hydroxylated α-cristobalite SiO2(101) (single silanols, 4.9 OH/nm²), reaction O-Si(SiCl3)Cl2* + iPrOH → O-Si(SiCl3)Cl(OiPr)* + HCl (co-reactant's ligand exchange; following O-H* + Si2Cl6 → O-Si(SiCl3)Cl2* + HCl; the grafted Si is bonded to one O of the surface; SiCl3 = trichlorosilyl), cell area 1.63 nm² by HSE06-D3(BJ)//r2SCAN+rVV10 => slab ε_LUMO referenced to the vacuum level (after the step, any evolved gas removed) -1.23 eV